Formula  Space group  Case  Theory  Remark  Result
amorphous InGaZnO₄ (a-InGaZnO₄)  -  Ga atom (bonded to 4 O; 3.72 Å from the defect) at an O vacancy holding one H (charge +1; as H on metal; the missing O was bonded to 2 Ga and 2 Zn; nearest metals Zn at 1.7 Å, Ga at 1.7 Å, Ga at 2.3 Å, Zn at 2.6 Å and Zn at 3.6 Å)  HSE06 on r²SCAN geometries  such values missed their lab check; a learned potential made the glass  quadrupole coupling C_Q of ⁷¹Ga -24.7 MHz
a-SiCN:H with 21 at.% H (modeled as Si₄₆N₃₂C₂₆H₂₈)  -  reaction Si-C + H2O → Si-OH + H-C of one molecule with one Si-C bond, at one 1.91 Å Si–C linkage selected for a low-energy final state, target Si bonded to 2 N and 2 C, leaving C to 1 H and 3 Si, with Si–C–X angles of 84°, 114° and 122°  r²SCAN+rVV10  the glass is a bond-switching model; this glass's gap and easiest reactions may be those of defects  calculated gap of the cell at Γ (before the molecule comes) 1.75 eV; calculated gap of the cell at Γ (with the molecule beside it, before it reacts) 1.74 eV; calculated gap of the cell at Γ (at the transition state) 1.74 eV; calculated gap of the cell at Γ (in the product) 1.90 eV
Ni₃C  R3̄c, No. 167  -  RPBE//rev-vdW-DF2  not checked against measurements  harmonic free energy of formation at 200 °C 0.041 eV/atom; harmonic free energy of formation at 300 °C 0.038 eV/atom; harmonic free energy of formation at 400 °C 0.035 eV/atom
first intermediate in the aqueous cleavage of the Si-N bond of Si(OH)2-NH in the ring Si(OH)2NH(SiH2NH)2 (a cluster model of silicon nitride) by HF with H3O⁺  -  3 further explicit waters, etchant at 1 mol/L, its parts already together, associative path; at this point: adduct  B3LYP-D4/C-PCM  -  Si-N distance (bond to the leaving group) 1.980 Å; Si-F distance (new bond) 1.711 Å; angle between the new bond and the bond to the leaving group 175 degrees
bare Cu(111)  -  tricarbonyl(2,3-dimethylbutadiene)ruthenium adsorbed on a full inhibitor layer of pyridine (bound by pyridine → C5H4N* + ½ H2; 4.7 per nm²), less one molecule per cell,, 1.48 nm² cell  optB88-vdW//r²SCAN+rVV10  not checked against measurements  molecular adsorption energy (negative if bound) -1.08 eV
near-interfacial nitrogen vacancy in the Si₃N₄/Si(111) system  -  2.2 Å deep in the a-Si₃N₄ layer measured from interface 2, bonded to 3 Si  hybrid DFT (HSE06)  one site in one model  net spin moment (charge state 0) 1 μB; shortest distance across the vacancy, Si-Si (charge state 0) 2.55 Å; largest Hirshfeld spin of one atom, on Si (charge state 0) 0.25 μB
phosphorus incorporated on the aluminum sublattice at the Σ5 (310) symmetric tilt grain boundary about [001] in CsCl-type RuAl  -  solute coverage 1.18 atoms/nm²  r²SCAN + Landauer transport  this method missed its lab check on pure metals' clean boundaries; may not be converged  specific resistance added to the clean boundary's 0.080 fΩ m²; specific resistance 2.48 fΩ m²; mean electron reflection probability 76.4 %; Landauer conductance per area 0.3084 ×10¹⁵ S/m²
antipolar orthorhombic (Pbca) HfO2 with Si on 6.25% of the cation sites  -  clamped to the polar phase's (001) plane at -2% biaxial strain, in its own lowest orientation, one quasi-random Hf30Si2O64 cell  r²SCAN+rVV10  not checked against measurements  shortest edge of the pseudocubic cell 4.888 Å; middle edge of the pseudocubic cell 5.082 Å; longest edge of the pseudocubic cell 5.165 Å
BN  F4̄3m, No. 216  Zn interstitial  DFT (r2SCAN)  may be far off, from a poor partition  Bader charge of the Zn atom (defect charge +2) 1.16 e
clean Ta(110) surface  -  O atom (in CO; bonded to C, and to 3 Ta of the surface) of the adsorbed product of the step Ru(dmbd)(CO)3 → Ru(dmbd)(CO)2* + CO* (dmbd = 2,3-dimethylbutadiene), θ = 0.81 nm⁻²  r²SCAN on r²SCAN+rVV10 geometries  the product may have lower forms  Bader charge of O (ground state) -1.24 e; Bader charge of O (with the core hole, counting its charge) -0.80 e; adsorbate's gain of Bader electrons with the core hole (which overstates the charge transfer) 0.75
TiC  Fm3̄m, No. 225  diffusion of interstitial B  PBEsol on rescaled r²SCAN geometries  not checked against measurements  migration barrier for diffusion in three dimensions (without zero-point energy) 1.56 eV; migration barrier for diffusion in three dimensions (with zero-point energy from r2SCAN) 1.56 eV
gas-phase reaction SiH3Br → SiHBr + H2  -  -  r²SCAN-D4//PBE0-D3(BJ)  not checked against measurements  reaction enthalpy at 298 K 204.5 kJ/mol
reaction MoO2Cl2(g) + H2(g) → Mo(s) + O2(g) + 2 HCl(g)  -  -  rev-vdW-DF2  this method missed its lab check, putting depositions too far uphill  electronic reaction energy 5.36 eV; reaction free energy with each gas at 1 bar (200 °C) 4.70 eV; reaction free energy with each gas at 1 bar (300 °C) 4.57 eV; reaction free energy with each gas at 1 bar (400 °C) 4.43 eV
amorphous oxide of In and Zn in the atomic ratio 1:5  -  O atom (bonded to 1 In and 3 Zn; 3.17 Å from the defect) at interstitial H (charge -1; as H on metal; nearest metals Zn at 1.7 Å, Zn at 1.7 Å, In at 2.7 Å, In at 3.0 Å and Zn at 3.0 Å)  HSE06 on r²SCAN geometries  such values missed their lab check; a learned potential made the glass; usually not the lowest form at this charge  quadrupole coupling C_Q of ¹⁷O -0.50 MHz
alpha-quartz SiO₂  P3₂21, No. 154  B substituting for Si neighboring a H interstitial, charge -1, spin 1/2, about C1 symmetry, nucleus: O with 2 Si at 1.61 Å, 2.43 Å from the atom with the most spin  hybrid DFT (HSE06)  this charge is never the stable one  isotropic ¹⁷O hyperfine coupling a -12.7 MHz; axial ¹⁷O hyperfine coupling b (A∥ = a + 2b) -3.61 MHz; quadrupole coupling eQVzz/h of ¹⁷O -5.46 MHz; field-gradient asymmetry η 0.19; net spin on the atom (in its Voronoi cell) 0.020 electrons; net s spin on the atom (in its PAW sphere) 0.002 electrons
tetragonal TiBaO₃  P4mm, No. 99  Zr substituting for Ba  hybrid DFT (HSE06)  the perfect host is probably unstable at 0 K  distance from the Zr atom to its nearest neighbour, O (charge +2) 2.03 Å; displacement of the Zr atom from the lattice site (charge +2) 0.85 Å; distance from the Zr atom to its nearest neighbour, O (charge +1) 2.00 Å; displacement of the Zr atom from the lattice site (charge +1) 0.84 Å